{"compound": "Li3CoMn2O6", "space_group": "C2, monoclinic", "method": "r2SCAN+U", "hole mass (along [10−1]) [m_e]": 2.8, "hole mass (at 2° from [101]) [m_e]": 22}
{"compound": "Mg2Zn", "space_group": "P-62m, hexagonal", "method": "r2SCAN", "remark": "metallic, and in good metals electrons carry most of the heat", "bulk over shear modulus": 1.56, "longitudinal sound speed [km/s]": 5.33, "transverse sound speed [km/s]": 3.13, "mean sound speed [km/s]": 3.47, "Debye temperature [K]": 387, "minimum lattice thermal conductivity [W/(m K)]": 0.90}
{"compound": "β-cobalt(II) sulfate", "method": "r2SCAN+U", "elastic constant (C44) [GPa]": 43.5, "elastic constant (C55) [GPa]": 48.2, "elastic constant (C66) [GPa]": 48.7}
{"compound": "YSe3O9", "space_group": "Cc, monoclinic", "method": "r2SCAN", "effective density of valence states at 300 K [per cm³]": 5.2e+20, "distance to the next valence band of its spin [eV]": 0.00, "distance to the valence top of the other spin [eV]": 0.21}
{"compound": "Sc2RhAs2", "space_group": "P63/mmc, hexagonal", "method": "r2SCAN", "volume [Å³ per atom]": 18.2}
{"compound": "CaNiZn11", "space_group": "C2/m", "method": "r2SCAN", "interband ε2 (3 eV)": 14, "interband ε2 (5 eV)": 5.0}
{"compound": "C8H6N2O3", "space_group": "P21/c, monoclinic", "method": "r2SCAN+rVV10", "electron density of states mass [m_e]": 16, "effective density of conduction states at 300 K [per cm³]": 1.6e+21, "distance to the next conduction band [eV]": 0.00, "hole mass [m_e]": 11, "hole density of states mass [m_e]": 13, "effective density of valence states at 300 K [per cm³]": 1.2e+21}
{"compound": "HfCuIn", "space_group": "Cmcm", "method": "r2SCAN", "states at the Fermi level per eV per atom of its element (Hf 5d)": 0.86, "states at the Fermi level per eV per atom of its element (Cu 3d)": 0.072, "states at the Fermi level per eV per atom of its element (In 5s)": 0.017, "states at the Fermi level per eV per atom of its element (In 5p)": 0.17}
{"compound": "Ca4NiGa3", "space_group": "Pmm2, orthorhombic", "method": "r2SCAN", "shear modulus [GPa]": 20.7, "Young's modulus [GPa]": 52.8, "Poisson ratio": 0.28, "density [g/cm³]": 3.53, "hydrostatic bulk modulus [GPa]": 38.1, "universal anisotropy index": 1.5}
{"compound": "CrS2", "space_group": "Fd-3m", "method": "r2SCAN", "energy of formation [eV per atom]": -0.71}
{"compound": "MnV4O12", "space_group": "C2, monoclinic", "method": "r2SCAN+U", "hole mass (at 18° from the normal to the bc plane) [m_e]": 11}
{"compound": "Pa2PuS3", "space_group": "C2/m, monoclinic", "method": "r2SCAN", "states at Fermi level with spin-orbit coupling [per eV per atom]": 1.31}
{"compound": "PuP4O12", "space_group": "C2/m, monoclinic", "method": "r2SCAN+U", "net moment [μB per atom]": 0.24}
{"compound": "Zn2GeSiN4", "space_group": "P21, monoclinic", "method": "r2SCAN shifted to the HSE06 gap", "onset of direct absorption at 1 per μm [eV]": 4.22, "computed onset above band gap [eV]": 0.06, "onset of direct absorption at 10 per μm [eV]": 5.17, "direct absorption at 589 nm [per μm]": 0.00, "efficiency of an ideal solar cell 0.5 μm thick by direct absorption [%]": 0.0}
{"compound": "LiAc6Si2S14", "space_group": "P3", "method": "r2SCAN+rVV10", "magnetisation [T]": 0.016, "spin polarisation at Fermi level [%]": -42}
{"compound": "TlFeF4", "space_group": "C2/c, monoclinic", "method": "r2SCAN+U", "gap slope with pressure [meV/GPa]": -101, "computed gap slope with log volume [eV]": 3.71, "computed least direct gap slope with log volume [eV]": 3.71, "log moment slope with log volume": 0.00, "hydrostatic bulk modulus [GPa]": 36.8}